VSi(PO4)2 (Pccn, no. 56) / r2SCAN+U / computed bandgap energy 2.12 eV
SrScO(BO3) (Pnma) / HSE06 hybrid DFT / computed bandgap energy 5.94 eV
Mg11HgAs8 (C2) / HSE06 hybrid DFT / computed bandgap energy 1.71 eV
Li2MgSnGeTe4 (R3m, no. 160) / HSEsol / computed bandgap energy 1.05 eV
Sr4BiO7 (P21, no. 4) / HSE06 hybrid DFT / computed bandgap energy 2.40 eV
LiH (P63/mmc, no. 194) / DD-r2SCANH / computed bandgap energy 4.08 eV
Ba4Pt11In (R3m, no. 160) / r2SCAN meta-GGA / computed bandgap energy 0.00 eV
MgNb2O4 (P63/mmc) / G0W0 with spin-orbit coupling / computed bandgap energy 2.11 eV
Li3Pb2Lu3Te8 (R-3m, no. 166) / HSE06 hybrid DFT / computed bandgap energy 0.00 eV
Y2O2S (P63/mmc, no. 194) / HSE06 hybrid DFT / computed bandgap energy 3.98 eV [lab value: Y2O2S (P-3m1): band gap = 4.7 eV]
CaScHf4Pt4Cu2Sn5Sb (P3m1, no. 156) / r2SCAN meta-GGA / computed bandgap energy 0.19 eV
MgGa2SiAs4 (I-4) / HSE06 hybrid DFT / computed bandgap energy 1.35 eV
Li3Ti4NbO12 (R3) / HSE06 hybrid DFT / computed bandgap energy 4.41 eV
TaNi2Te2 (P-3m1, no. 164) / r2SCAN meta-GGA / computed bandgap energy 0.00 eV
Ge2As2TeSe4 (P-3m1, no. 164) / HSE06+D3 / computed bandgap energy 0.53 eV
V2CH (R-3m, no. 166) / r2SCAN meta-GGA / computed bandgap energy 0.00 eV